DFT results

DD-PBE0 on HSE06 geometries predicts that a B–B defect pair (B_{C}–B_{C}) in 3C-carborundum (F-43m) (3C polytype, charge -1, spin 1/2, about C2v symmetry, nucleus: C with 4 Si at 1.88 to 1.89 Å, 6.19 Å from the atom with the most spin, mean of 2 alike) has a ¹³C isotropic hyperfine parameter a_iso of 1.90 MHz, a ¹³C anisotropic hyperfine parameter b (A∥ = a + 2b) of 1.30 MHz and a Voronoi spin population of the atom of 0.011 electrons.